compound & space group & system & theory & remark & result \\
\hline
Ge5As2S8 & #8 & NM calculation & r2SCAN+rVV10 & - & calculated density 3.88 g/cm3; atomisation energy per atom 3.59 eV per atom \\
LiFeS2 & #122 & transition: Néel & r2SCAN fit to orders, Monte Carlo & - & T_N from exchange constants fitted to spin-configuration energies 1134 K \\
Tb4N2Se3 & C2/m & - & r2SCAN meta-GGA & 4f moments left out & net magnetic moment μ 0.00 μB per atom \\
CeAlF6 & #148 & - & r2SCAN+U & - & elastic shear modulus 19.3 GPa; Young modulus 37 GPa \\
LuRhH3 & #129 & - & r2SCAN meta-GGA & - & E_f -0.56 eV per atom \\
Be4In3Al5S16 & #166 & - & r2SCAN meta-GGA & - & high-frequency dielectric constant ε∞ (r2SCAN) 5.98 \\
Sr2YTaO6 & #148 & - & r2SCAN meta-GGA & - & high-frequency dielectric constant ε∞ (r2SCAN) 4.04 \\
HfTi3B4C2 & #194 & NM calculation & r2SCAN meta-GGA & - & E_f -1.03 eV per atom \\